crystal  space group  functional  absorption cross section per particle volume (C_abs/V) for a small sphere immersed in water, 400 to 700 nm [μm²/μm³]  absorption cross section per particle volume (C_abs/V) for a small sphere immersed in water, 700 to 1350 nm [μm²/μm³]
Zn2Pd2LaCa  P-3m1, no. 164  r²SCAN  26  5.5
Ca2Pt2Ge  Fdd2  r²SCAN  23  4.9